With DFT (r2SCAN), we obtain for diffusion of the Si vacancy along the coincidence interface of B20 CoSi(001) with bcc Ta(110) (6:15 surface unit cells, twist angle 1°, in-plane strain in Ta of 2.7% and -3.2%) (remark: this method missed its lab check; an idealized interface; the host has moments that may be an artifact; not relaxed in its magnetic state; r2SCAN probably overstates its magnetism; the interface was relaxed in a higher electronic state) a migration energy barrier in the [100] direction of 1.94 eV, a migration energy barrier in the [010] direction of 2.03 eV, an excess migration barrier over bulk for the easiest direction of 0.86 eV and a migration barrier in the easiest direction minus the bulk's, plus the segregation energy of -0.48 eV.

Calculations on an O atom (of a hydroxyl; neighbours Zn at 1.98 Å (which has 4 O), Zn at 2.05 Å (4 O), Zn at 2.08 Å (4 O); H at 0.997 Å; 1.0 Å from the defect) at interstitial H (charge +1; as a hydroxyl; nearest metals Zn at 2.4 Å, Zn at 2.4 Å, Zn at 2.5 Å, Ga at 2.6 Å and Zn at 2.6 Å) in amorphous 1:3:6 indium-gallium-zinc oxide (broadening = 1 eV, energy calibrated to expt. ZnO peak) with r²SCAN with a full core hole (remark: such values missed their lab check; a learned potential made the glass) yield an O K-edge onset energy (σ = 0.25 Mb) of 533.82 eV, a centroid energy of the O K-edge absorption spectrum between 528 and 548 eV of 539.82 eV, a 1st peak energy in O K-XANES (of 3 peaks) of 535.9 eV, a photon energy of O K-edge absorption peak 2 of 3 of 538.8 eV and an O K-edge XAS peak energy E<sub>peak</sub> (3rd of 3) of 546.8 eV.

Calculations on Ti(CH3NCH2)(N(CH3)2)Cl2 adsorbed on Si-terminated C49-TiSi2(021) (axes a < c < b) with r²SCAN+rVV10//rev-vdW-DF2 (remark: the same calculation in rev-vdW-DF2 missed its lab check) yield a formation energy w.r.t. Ti(s) + CH<sub>4</sub>(g) + NH<sub>3</sub>(g) + HCl(g) + H<sub>2</sub>(g) of -1.36 eV.

With r²SCAN+rVV10, we obtain for rutile TiO2 with 1 Nd for Ti and 1 Ta for Ti in 16 formula units (lowest arrangement found, stress-free, space group Cm, the ideal rutile cell's axes a ≤ b) (remark: not checked against measurements; the rutile cell is partly reconstructed; the rutile cell can't hold a distortion that may lower it; undoped rutile TiO2 comes out much too soft; includes local shifts around the defects) an average a-axis polar displacement of titanium atoms of 0.010 Å, a mean Ti polar displacement along the b axis of 0.010 Å and a mean polar off-centring of titanium along the c axis of 0.057 Å.

Calculations on F atom adsorbed on Ru–Si-terminated CsCl-structured RuSi(110) bearing 3.1 Cl/nm² (simulation cell of 0.97 nm² in the surface plane) with rev-vdW-DF2 yield a net charge of the adsorbed species by Bader analysis of -0.86 e, a work function shift upon adsorption of 0.19 eV and a harmonic ν<sub>max</sub> of the adsorbate of 600 cm⁻¹.

With DFT-PBEsol, we obtain for the band of the Si-N stretch of NH2 bonded to Hf and Si (mixed with the Si-N stretch of NH bonded to Hf and Si; symmetric Si-N stretch of N bonded to Hf and two Si; the higher in wavenumber of 2 such; 2 modes per cell) at the reacting site after the step N-H* + N-HfCl3* → (N)2HfCl2* + HCl (earlier: HfCl4 binds at N-H and loses Cl as HCl) on (0001) surface of β-Si<sub>3</sub>N<sub>4</sub> bearing 6.0 NH<sub>2</sub> and 6.0 NH per square nanometer (lateral cell size 1.5 nm²) (remark: another conformer than in r2SCAN+rVV10; the product may have lower forms) a mean length of the bonds involved in the stretch of 1.759 Å.

Calculations on the aqueous Si(OH)F<sub>2</sub>-OSiH<sub>3</sub> + H<sub>3</sub>PO<sub>4</sub> + H<sub>3</sub>O⁺ reaction (Si–O cleavage, SiO<sub>2</sub> cluster model) (extra explicit H2O: 3, etchant: 1 mol/L, preassociated, mechanism: associative) with r²SCAN-D4/SMD//B3LYP-D4 (remark: this method missed its lab check) yield a Gibbs free energy barrier at 25 °C (largest rise from the reactants or any preceding minimum) of 63.3 kJ/mol and a log10 of the Eyring rate constant per bond (s⁻¹) at 25 °C and 1 M preassociated etchant of 1.7.

Calculations on the point defect Nb<sub>Ga</sub> in GaN (lowest-energy configuration for each charge state) with DFT (r2SCAN) (remark: not checked against measurements) yield a (2+/+) CTL above the VBM of 1.90 eV, a pressure dependence of the (+2/+1) level above E<sub>V</sub>, d(E<sub>T</sub> − E<sub>V</sub>)/dP of -4 meV/GPa and a pressure coefficient of E<sub>C</sub> − ε(+2/+1) of 40 meV/GPa.

With a mean-field microkinetic model on rev-vdW-DF2 (worse than guessing on published processes), we obtain for deposition of iridium on Ir(211) by thermal ALD cycles of Ir(CF3COCHCOCF3)(CO)<sub>2</sub>/SiH<sub>4</sub> (doses: 10 Pa for 2 s then 100 Pa for 10 s, with 5 s purges, hfac: hexafluoroacetylacetonate) (remark: this model missed its lab check; every site acts as a step edge in the model; the precursor already loosens a ligand as it lands; the model has no sink for the precursor's carbon, so any that stays limits growth; no growth of Ir, with solid Ir3Si5 favoured; that may be false, as this functional puts deposition too far uphill) a net areal density of Ir atoms added per cycle at 300 °C of 0.00 atoms/nm².

With transition-state theory on r²SCAN+rVV10, we obtain for a single Fe adatom on Nb(110) (remark: this method missed its lab check on barriers; functionals disagree on its spin) a hopping rate per path in the easiest direction at 25 °C of 2.6e+07 s⁻¹, a hopping rate per path in the easiest direction at 100 °C of 2.4e+08 s⁻¹, a hopping rate per path in the easiest direction at 250 °C of 3.1e+09 s⁻¹ and a hopping rate per path in the easiest direction at 400 °C of 1.3e+10 s⁻¹.

Calculations on the O<sub>i</sub>-V<sub>Ir</sub> complex in Al<sub>3</sub>Ir (space group P6<sub>3</sub>/mmc, #194) with DFT (r2SCAN) (remark: the lattice has imaginary phonons in one or more functionals; a host atom left its site as it relaxed; may depend on the cell's size) yield a relaxation volume V<sub>rel</sub> calculated with a supercell of 192 lattice sites of -3.5 Å3, a d<sub>min</sub>(defect–Al) of 1.86 Å and an O–vacancy-centre distance of 2.20 Å.

With r²SCAN on r²SCAN+rVV10 geometries, we obtain for a C atom (bonded to 3 H and C; one of 3 alike) of intact adsorbed tBuNHNH2 on bare Cu(111) (coverage 1.14 per nm²) (remark: the hole is probably overscreened in this small cell) a C Bader charge (core-hole state, incl. hole charge) of -1.12 e and an increase in the adsorbate's Bader electron population with the core hole (an overestimate of the charge transfer) of 0.44.

Calculations on Sc at the Σ13 (431) symmetric tilt grain boundary about [-111] in bcc Mo (one impurity atom per 1.01 nm²) with DFT (r2SCAN) (remark: this method missed its lab check) yield a minimum segregation energy over all sites, relative to a substitutional site in bulk Mo (negative if bound) of -0.73 eV.

With r²SCAN+rVV10, we obtain for the reaction O-Sn(NMe2)3* + H2S → O-Sn(NMe2)2(SH)* + HNMe2 (co-reactant's ligand exchange; following O-H* + Sn(NMe2)4 → O-Sn(NMe2)3* + HNMe2; the grafted Sn is bonded to one O of the surface) on α-cristobalite SiO2(101) with 4.9 single silanols per nm² (1.63 nm² cell) a length of the new tin–sulfur bond in the reaction product of 2.40 Å.

Calculations on a (211)-oriented surface of CoSi<sub>2</sub> (space group Fm-3m, #225) (CaF2-type, slab thickness 16.3 Å, 1×1 surface cell, relaxed, cleaved between planes spaced 1.08 Å, both faces terminated by Co and Si, for the topmost Si) with DFT (r2SCAN) yield a z − z<sub>bulk</sub> (z along the outward surface normal) of -0.22 Å, an in-plane shift Δr<sub>∥</sub> from the bulk lattice site of 1.90 Å, a Bader charge of 0.22 e and a closest Si–Si separation of 2.306 Å.

With LC-ωPBE-D3(BJ)/SMD//B3LYP-D4, we obtain for the aqueous reaction HBr + AlCl2(AsH2)(H2O) → AsH3 + AlBrCl2(H2O) (undissociated molecules at 1 mol/L in pure water, no explicit solvent) (remark: checked against only a few measurements) a Δ<sub>r</sub>G(25 °C) of -102.4 kJ/mol.